Simulation summary

Sr5Fe2MoO12 (R3) by r2SCAN+U => formation energy from the elements -2.48 eV atom⁻¹
Bi4S3 (R3m) by r2SCAN+rVV10 => formation energy from the elements -0.13 eV atom⁻¹
MnFe₂S₄ (Pc) by HSE06 => formation energy from the elements -0.75 eV atom⁻¹
Ca₂OsSi₂ (Immm) by r2SCAN => formation energy from the elements -0.51 eV atom⁻¹
Fe₂P₂O₇ (iron(II) pyrophosphate) (C2/c) by r2SCAN+U => formation energy from the elements -2.16 eV atom⁻¹
V₂PO₄N (Cc) by r2SCAN+rVV10 => formation energy from the elements -2.24 eV atom⁻¹
Fe(BF₄)F (P4/n) by r2SCAN+U => formation energy from the elements -2.86 eV atom⁻¹
TmAu₃ (Cmcm) by PBE => formation energy from the elements -0.71 eV atom⁻¹
Ba₂CoMnO₆ (C2/m) by r2SCAN+U => formation energy from the elements -2.25 eV atom⁻¹
Ba₃Ho₂O₆ (R3̄c) by HSE06 => formation energy from the elements -3.09 eV atom⁻¹
K4TiSiP4 (I222) by r2SCAN => formation energy from the elements -0.73 eV atom⁻¹
RbZnP₃O₉ (R3) by r2SCAN => formation energy from the elements -2.31 eV atom⁻¹
Cs₅(O₂)F₅ (C2/m) by HSE06+D3 => formation energy from the elements -2.32 eV atom⁻¹
Mn₂VF₆ (P3̄1m) by PBE => formation energy from the elements -2.33 eV atom⁻¹
D019 Fe3Ge (P63/mmc) by PBE => formation energy from the elements -0.09 eV atom⁻¹
Co3Mn5O12 (R3) by r2SCAN+U => formation energy from the elements -1.75 eV atom⁻¹